First-principles data

YIrZn2 (Pnma) by r²SCAN → volume-normalized absorption cross section of a small nanosphere in water (400–700 nm) 14 μm²/μm³, volume-normalized absorption cross section of a small nanosphere in water (700–1350 nm) 6.3 μm²/μm³
ZnIrSc3 (Cmcm) by r²SCAN → volume-normalized absorption cross section of a small nanosphere in water (400–700 nm) 21 μm²/μm³, volume-normalized absorption cross section of a small nanosphere in water (700–1350 nm) 5.8 μm²/μm³
Sn4PdRh2 (C2/m) by r²SCAN → volume-normalized absorption cross section of a small nanosphere in water (400–700 nm) 15 μm²/μm³, volume-normalized absorption cross section of a small nanosphere in water (700–1350 nm) 4.5 μm²/μm³
Sc2AsTe (R3m) by r²SCAN → volume-normalized absorption cross section of a small nanosphere in water (400–700 nm) 12 μm²/μm³, volume-normalized absorption cross section of a small nanosphere in water (700–1350 nm) 4.9 μm²/μm³
ScCuGe2 (Cmcm) by r²SCAN → volume-normalized absorption cross section of a small nanosphere in water (400–700 nm) 13 μm²/μm³, volume-normalized absorption cross section of a small nanosphere in water (700–1350 nm) 4.0 μm²/μm³
CdRuY4 (F-43m) by r²SCAN → volume-normalized absorption cross section of a small nanosphere in water (400–700 nm) 15 μm²/μm³, volume-normalized absorption cross section of a small nanosphere in water (700–1350 nm) 5.4 μm²/μm³
CsAgPb2Cl7 (I-4m2) by r2SCAN+rVV10 → volume-normalized absorption cross section of a small nanosphere in water (400–700 nm) 5.6 μm²/μm³, volume-normalized absorption cross section of a small nanosphere in water (700–1350 nm) 12 μm²/μm³
NiMnV6 (Pm-3) by r²SCAN → volume-normalized absorption cross section of a small nanosphere in water (400–700 nm) 11 μm²/μm³, volume-normalized absorption cross section of a small nanosphere in water (700–1350 nm) 2.6 μm²/μm³
Y2LaSe3 (P-3m1) by r2SCAN+rVV10 → volume-normalized absorption cross section of a small nanosphere in water (400–700 nm) 48 μm²/μm³, volume-normalized absorption cross section of a small nanosphere in water (700–1350 nm) 7.7 μm²/μm³
SrCa2SnN (P4/mmm) by r2SCAN+rVV10 → volume-normalized absorption cross section of a small nanosphere in water (400–700 nm) 8.7 μm²/μm³, volume-normalized absorption cross section of a small nanosphere in water (700–1350 nm) 18 μm²/μm³
Mg3In2Sn4 (C2/m) by r²SCAN → volume-normalized absorption cross section of a small nanosphere in water (400–700 nm) 5.5 μm²/μm³, volume-normalized absorption cross section of a small nanosphere in water (700–1350 nm) 1.6 μm²/μm³
ThZn2 (P6/mmm) by r²SCAN → volume-normalized absorption cross section of a small nanosphere in water (400–700 nm) 18 μm²/μm³, volume-normalized absorption cross section of a small nanosphere in water (700–1350 nm) 4.2 μm²/μm³
Pd15AgBi4 (P4/mmm) by r²SCAN → volume-normalized absorption cross section of a small nanosphere in water (400–700 nm) 13 μm²/μm³, volume-normalized absorption cross section of a small nanosphere in water (700–1350 nm) 3.3 μm²/μm³
Ti2Pt9Zn (P4/mmm) by r²SCAN → volume-normalized absorption cross section of a small nanosphere in water (400–700 nm) 7.3 μm²/μm³, volume-normalized absorption cross section of a small nanosphere in water (700–1350 nm) 2.7 μm²/μm³
BiSn2In2 (P-3m1) by r2SCAN+rVV10 → volume-normalized absorption cross section of a small nanosphere in water (400–700 nm) 4.4 μm²/μm³, volume-normalized absorption cross section of a small nanosphere in water (700–1350 nm) 1.3 μm²/μm³
Sc3Fe2Zn (P4/mmm) by r²SCAN → volume-normalized absorption cross section of a small nanosphere in water (400–700 nm) 19 μm²/μm³, volume-normalized absorption cross section of a small nanosphere in water (700–1350 nm) 7.1 μm²/μm³
Mg4AlB10 (P6/mmm) by r²SCAN → volume-normalized absorption cross section of a small nanosphere in water (400–700 nm) 34 μm²/μm³, volume-normalized absorption cross section of a small nanosphere in water (700–1350 nm) 8.1 μm²/μm³
MgYB (Cmcm) by r²SCAN → volume-normalized absorption cross section of a small nanosphere in water (400–700 nm) 21 μm²/μm³, volume-normalized absorption cross section of a small nanosphere in water (700–1350 nm) 5.3 μm²/μm³
La2RhPt9 (Cmmm) by r²SCAN → volume-normalized absorption cross section of a small nanosphere in water (400–700 nm) 13 μm²/μm³, volume-normalized absorption cross section of a small nanosphere in water (700–1350 nm) 3.9 μm²/μm³
Mg4CaSr3 (P4/mmm) by r²SCAN → volume-normalized absorption cross section of a small nanosphere in water (400–700 nm) 35 μm²/μm³, volume-normalized absorption cross section of a small nanosphere in water (700–1350 nm) 9.6 μm²/μm³
Ga3PtCa (I4mm) by r²SCAN → volume-normalized absorption cross section of a small nanosphere in water (400–700 nm) 22 μm²/μm³, volume-normalized absorption cross section of a small nanosphere in water (700–1350 nm) 4.0 μm²/μm³
Mg5Cu4Zn (P4/mmm) by r²SCAN → volume-normalized absorption cross section of a small nanosphere in water (400–700 nm) 9.5 μm²/μm³, volume-normalized absorption cross section of a small nanosphere in water (700–1350 nm) 2.3 μm²/μm³
Sn2AuPt9 (P4/mmm) by r²SCAN → volume-normalized absorption cross section of a small nanosphere in water (400–700 nm) 13 μm²/μm³, volume-normalized absorption cross section of a small nanosphere in water (700–1350 nm) 3.4 μm²/μm³
Ga12MgY4 (Im-3m) by r²SCAN → volume-normalized absorption cross section of a small nanosphere in water (400–700 nm) 11 μm²/μm³, volume-normalized absorption cross section of a small nanosphere in water (700–1350 nm) 3.4 μm²/μm³